Simulation summary

formula & space group & functional & remark & K/G & longitudinal sound velocity [km/s] & transverse acoustic velocity [km/s] & mean sound velocity v$_{m}$ [km/s] & T$_{D}$ [K] & minimum lattice thermal conductivity [W/(m·K)] \\
\hline
La$_{2}$Au$_{4}$ZnSi$_{3}$ & P$\bar{4}$m2, No. 115 & r2SCAN & metallic, and in good metals electrons carry most of the heat & 2.41 & 4.17 & 2.16 & 2.41 & 266 & 0.64 \\